First-principles data

Mg5Zn (R32), (10-10) surface, 7.7 Å film | DFT-HSE06 | calculated energy band gap: 0.00 eV
Al$_{3}$TaTi$_{2}$ (Cmmm), (010)-oriented surface, d$_{slab}$ = 5.9 Å | HISS | calculated energy band gap: 0.00 eV
FePtRh$_{2}$ (I-4m2), (100)-oriented surface, d$_{slab}$ = 7.6 Å | DFT-PBEsol | calculated energy band gap: 0.00 eV
GeIrMnRu (F-43m), (110)-oriented surface, d$_{slab}$ = 6.3 Å | DFT-HSE06 | calculated energy band gap: 0.00 eV
AlInZr$_{2}$ (P4/mmm), (110)-oriented surface, d$_{slab}$ = 6.5 Å | HISS | calculated energy band gap: 0.00 eV
HfRe$_{2}$S$_{3}$Se$_{2}$Te (Cm) | vdW-DF2 | calculated energy band gap: 0.31 eV
As$_{2}$Nb$_{5}$Si (I4/mcm), (100)-oriented surface, d$_{slab}$ = 10.0 Å | DFT-HSE06 | calculated energy band gap: 0.00 eV
B5As3Sb2 (C2), (100) surface, 7.8 Å film | HISS | calculated energy band gap: 0.80 eV
H$_{2}$Hf$_{2}$Pd (I4/mmm), (101)-oriented surface, d$_{slab}$ = 9.2 Å | DFT-PBEsol | calculated energy band gap: 0.00 eV
Ag2InAsSe4 (Aem2) | DFT-HSE06 | calculated energy band gap: 1.82 eV
GeO$_{4}$V (I4$_{1}$md) | DFT-r2SCAN | calculated energy band gap: 0.82 eV
AgCu$_{3}$ (R-3m), (11-20)-oriented surface, d$_{slab}$ = 5.3 Å | AM05 | calculated energy band gap: 0.00 eV